Computed values

We ran SCAN+rVV10 on HfZrGe2As2 [P4mm] and found that its density of states within about 0.4 eV of the Fermi level is 0.323 states/eV per atom. We ran r2SCAN meta-GGA on oxygen incorporated on the nitrogen sublattice (site 1 of 5) in monoclinic Hf3TiN4 [C2/m, No. 12] (1/24 substitution) and found that its density of states within about 0.4 eV of the Fermi level is 0.357 states/eV per atom. We ran r2SCAN+SOC on La2Pt3IrSn4 [C222] and found that its density of states within about 0.4 eV of the Fermi level is 0.546 states/eV per atom. We ran HISS on cobalt incorporated on the nickel sublattice in rhombohedral Ba3CaNi [R-3m, No. 166] (1/7 substitution) and found that its density of states within about 0.4 eV of the Fermi level is 0.687 states/eV per atom. When silver incorporated on the silicon sublattice in trigonal TaSi2 [P3212, No. 153] (1/18 substitution) is calculated with HSE06 hybrid DFT, the density of states within about 0.4 eV of the Fermi level is 0.218 states/eV per atom. We ran DFT (PBEsol) on Nb substituting for Zr (site 1 of 2) in Zr4ZnGaC2 [P-6m2] (1 in 16) and found that its density of states within about 0.4 eV of the Fermi level is 0.558 states/eV per atom. We ran HSE06 hybrid DFT on mercury incorporated on the zinc sublattice (next to 8 Hf, 1 Pt and 5 Zn) in tetragonal Hf5PtZn4 [P4/mmm, No. 123] (1/16 substitution) and found that its density of states within about 0.4 eV of the Fermi level is 0.423 states/eV per atom. We ran r2SCAN meta-GGA on a neutral vacant sulfur site (site 7 of 8) in trigonal SnNb2MoS8 [P3m1, No. 156] (36-atom simulation cell) and found that its density of states within about 0.4 eV of the Fermi level is 0.337 states/eV per atom, its spin polarisation near the Fermi level is -20.60 %, its net spin moment of the cell is 6.429 μB and its largest spin moment on one atom is 0.490 μB. When a neutral N vacancy (site 3 of 5) in Nb5WCN5 [Cm] (36-atom cell) is calculated with HSE06 hybrid DFT, the density of states within about 0.4 eV of the Fermi level is 0.156 states/eV per atom. When Ga substituting for Zn in BaLaAu2Zn2 [P-3m1] (25% Ga) is calculated with HSE06 hybrid DFT, the density of states within about 0.4 eV of the Fermi level is 0.602 states/eV per atom. We ran r2SCAN meta-GGA on tetragonal Pd4Pt4Sn [I4/mmm, No. 139] and found that its density of states within about 0.4 eV of the Fermi level is 0.975 states/eV per atom and its energy of mixing from Pd8Sn and Pt8Sn in the I4/mmm structure is 7.590 meV/atom. We ran r2SCAN meta-GGA on a neutral vacant aluminum site (9-fold site) in triclinic La3Al2I2 [P-1, No. 2] (28-atom simulation cell) and found that its density of states within about 0.4 eV of the Fermi level is 0.726 states/eV per atom. We ran HSE06 hybrid DFT on Co8Pt3 [C2/m] and found that its density of states within about 0.4 eV of the Fermi level is 0.316 states/eV per atom and its spin polarisation near the Fermi level is -34.62 %. We ran r2SCAN meta-GGA on zirconium incorporated on the protactinium sublattice in cubic PaO2 [Fm-3m, No. 225] (1/8 substitution) and found that its density of states within about 0.4 eV of the Fermi level is 0.795 states/eV per atom. When zinc incorporated on the iron sublattice in tetragonal Ta2VFe [P4/mmm, No. 123] (1/8 substitution) is calculated with r2SCAN+rVV10 (remark: doubtful), the density of states within about 0.4 eV of the Fermi level is 0.847 states/eV per atom, the spin polarisation near the Fermi level is 10.23 %, the net spin moment of the cell is 3.265 μB and the largest spin moment on one atom is 1.522 μB. When HfTiNi4 [F-43m] is calculated with r2SCAN meta-GGA, the density of states within about 0.4 eV of the Fermi level is 1.019 states/eV per atom. When monoclinic Ta6Nb5 [C2/m, No. 12] is calculated with vdW-DF2, the density of states within about 0.4 eV of the Fermi level is 1.378 states/eV per atom. We ran HSE12s on Tl substituting for Sn in La5Sn2O12 [C2/m] (1 in 4) and found that its density of states within about 0.4 eV of the Fermi level is 0.717 states/eV per atom. We ran r2SCAN meta-GGA on tetragonal HfNi2Cu [I4/mmm, No. 139] and found that its density of states within about 0.4 eV of the Fermi level is 0.389 states/eV per atom. We ran HSE06 hybrid DFT on tetragonal YZnRhGe2 [I-4m2, No. 119] and found that its density of states within about 0.4 eV of the Fermi level is 0.309 states/eV per atom. We ran SCAN+rVV10 on cadmium incorporated on the niobium sublattice in beta-Nb2C [P-31m, No. 162] (1/18 substitution) and found that its density of states within about 0.4 eV of the Fermi level is 0.452 states/eV per atom. When rhombohedral Ca3ZnO [R-3m, No. 166] is calculated with mTASK, the density of states within about 0.4 eV of the Fermi level is 0.432 states/eV per atom. We ran r2SCAN meta-GGA on indium incorporated on the gallium sublattice (8-fold site) in rhombohedral MgCo4Ga3 [R-3m, No. 166] (1/12 substitution) and found that its density of states within about 0.4 eV of the Fermi level is 0.387 states/eV per atom. We ran vdW-DF3-opt2 on VPdNi4 [F-43m] (remark: doubtful: the average over energy may be far from the value at the Fermi level itself, and can even change the other way) and found that its density of states within about 0.4 eV of the Fermi level is 1.026 states/eV per atom.